crystal	space group	system	method	result
InCrF6	No. 148	(01-12) facet, top layer F, then 2 F	r2SCAN+U	μ_loc (topmost Cr atoms) 2.27 μ_B
Ba3Ti4O9	C2	(001) surface, ending in Ti over 3 O	r2SCAN+U	μ_loc (topmost Ti atoms) 0.38 μ_B